Simulation summary

- SrMn(CO₃)₂ (P1̄): r²SCAN+U lowest optic-mode frequency ω_opt,min 65 1/cm
- Cu₆Cr₃RhMo₄O₂₄ (C2/c): r2SCAN lowest optic-mode frequency ω_opt,min 95 1/cm